Computed values

mBEEF gives TbAl2 (Fd-3m) an electronic density of states near the Fermi level (within about 0.4 eV) of 1.656 states/eV per atom, a spin polarisation near the Fermi level of -73.29 % and a largest on-site spin moment of 5.895 μ_B.